Calculated properties

La6N3SeS2 (space group C2/m) by r²SCAN => plasma energy 3.39 eV, √⟨v_F²⟩ 4.86 ×10⁵ m/s, ρ0 × λ 21.9 ×10⁻¹⁶ Ω m², plasma frequency along the direction where it is lowest 3.05 eV, max. plasma freq. 3.59 eV, ρλ product along the best axis 20.3 ×10⁻¹⁶ Ω m²
SnWTi2 (space group P4/mmm) by r²SCAN => plasma energy 2.89 eV, √⟨v_F²⟩ 3.86 ×10⁵ m/s, ρ0 × λ 24.9 ×10⁻¹⁶ Ω m², plasma frequency along the direction where it is lowest 2.64 eV, max. plasma freq. 3.33 eV, ρλ product along the best axis 20.6 ×10⁻¹⁶ Ω m²
EuYb2SbBr3 (space group P4/mmm) by r2SCAN+rVV10 => plasma energy 0.42 eV, √⟨v_F²⟩ 1.96 ×10⁵ m/s, ρ0 × λ 679 ×10⁻¹⁶ Ω m², plasma frequency along the direction where it is lowest 0.37 eV, max. plasma freq. 0.52 eV, ρλ product along the best axis 499 ×10⁻¹⁶ Ω m²
ZnAg2 (space group C2/m) by r²SCAN => plasma energy 8.02 eV, √⟨v_F²⟩ 12.1 ×10⁵ m/s, ρ0 × λ 9.70 ×10⁻¹⁶ Ω m², plasma frequency along the direction where it is lowest 7.73 eV, max. plasma freq. 8.19 eV, ρλ product along the best axis 9.02 ×10⁻¹⁶ Ω m²
CdPt5Sb (space group P4/mmm) by r²SCAN => plasma energy 4.81 eV, √⟨v_F²⟩ 6.45 ×10⁵ m/s, ρ0 × λ 15.0 ×10⁻¹⁶ Ω m², plasma frequency along the direction where it is lowest 4.70 eV, max. plasma freq. 5.01 eV, ρλ product along the best axis 14.9 ×10⁻¹⁶ Ω m²
Pd9MnCr2 (space group P4/mmm) by r²SCAN => plasma energy 3.70 eV, √⟨v_F²⟩ 2.62 ×10⁵ m/s, ρ0 × λ 11.1 ×10⁻¹⁶ Ω m², plasma frequency along the direction where it is lowest 3.26 eV, max. plasma freq. 3.90 eV, ρλ product along the best axis 10.2 ×10⁻¹⁶ Ω m²
PdMgLa (space group Pnma) by r²SCAN => plasma energy 3.36 eV, √⟨v_F²⟩ 3.83 ×10⁵ m/s, ρ0 × λ 18.0 ×10⁻¹⁶ Ω m², plasma frequency along the direction where it is lowest 2.51 eV, max. plasma freq. 4.06 eV, ρλ product along the best axis 12.5 ×10⁻¹⁶ Ω m²
Pt3Sr4Si (space group Pmm2) by r²SCAN => plasma energy 2.95 eV, √⟨v_F²⟩ 5.02 ×10⁵ m/s, ρ0 × λ 32.0 ×10⁻¹⁶ Ω m², plasma frequency along the direction where it is lowest 1.30 eV, max. plasma freq. 4.27 eV, ρλ product along the best axis 16.0 ×10⁻¹⁶ Ω m²
IrScLa (space group Pnma) by r²SCAN => plasma energy 2.80 eV, √⟨v_F²⟩ 2.69 ×10⁵ m/s, ρ0 × λ 18.6 ×10⁻¹⁶ Ω m², plasma frequency along the direction where it is lowest 2.52 eV, max. plasma freq. 3.10 eV, ρλ product along the best axis 15.4 ×10⁻¹⁶ Ω m²
Am2CuKSe4 (space group Cmcm) by r2SCAN+rVV10 => plasma energy 1.41 eV, √⟨v_F²⟩ 1.79 ×10⁵ m/s, ρ0 × λ 48.5 ×10⁻¹⁶ Ω m², plasma frequency along the direction where it is lowest 0.94 eV, max. plasma freq. 1.88 eV, ρλ product along the best axis 30.6 ×10⁻¹⁶ Ω m²
Rh19Ca5P12 (space group P-62m) by r²SCAN => plasma energy 1.46 eV, √⟨v_F²⟩ 1.33 ×10⁵ m/s, ρ0 × λ 36.8 ×10⁻¹⁶ Ω m², plasma frequency along the direction where it is lowest 0.98 eV, max. plasma freq. 2.11 eV, ρλ product along the best axis 18.4 ×10⁻¹⁶ Ω m²
Ga6Cu3Ca2 (space group P-62m) by r²SCAN => plasma energy 4.07 eV, √⟨v_F²⟩ 6.15 ×10⁵ m/s, ρ0 × λ 19.7 ×10⁻¹⁶ Ω m², plasma frequency along the direction where it is lowest 3.26 eV, max. plasma freq. 5.34 eV, ρλ product along the best axis 11.2 ×10⁻¹⁶ Ω m²
IrVZr (space group Amm2) by r²SCAN => plasma energy 1.93 eV, √⟨v_F²⟩ 2.07 ×10⁵ m/s, ρ0 × λ 30.4 ×10⁻¹⁶ Ω m², plasma frequency along the direction where it is lowest 1.82 eV, max. plasma freq. 2.10 eV, ρλ product along the best axis 29.2 ×10⁻¹⁶ Ω m²
Al2PdRu (space group P4/mmm) by r²SCAN => plasma energy 4.99 eV, √⟨v_F²⟩ 8.71 ×10⁵ m/s, ρ0 × λ 18.4 ×10⁻¹⁶ Ω m², plasma frequency along the direction where it is lowest 4.96 eV, max. plasma freq. 5.07 eV, ρλ product along the best axis 17.6 ×10⁻¹⁶ Ω m²
Zr3ON (space group R-3) by r²SCAN => plasma energy 2.93 eV, √⟨v_F²⟩ 3.06 ×10⁵ m/s, ρ0 × λ 18.7 ×10⁻¹⁶ Ω m², plasma frequency along the direction where it is lowest 2.60 eV, max. plasma freq. 3.51 eV, ρλ product along the best axis 13.1 ×10⁻¹⁶ Ω m²
TaCaGe3 (space group P6_3/mmc) by r²SCAN => plasma energy 3.29 eV, √⟨v_F²⟩ 6.01 ×10⁵ m/s, ρ0 × λ 28.5 ×10⁻¹⁶ Ω m², plasma frequency along the direction where it is lowest 2.99 eV, max. plasma freq. 3.44 eV, ρλ product along the best axis 27.2 ×10⁻¹⁶ Ω m²